## Fe₃Sn (Pm3̄m)
r2SCAN results
E_f: 0.09 eV atom⁻¹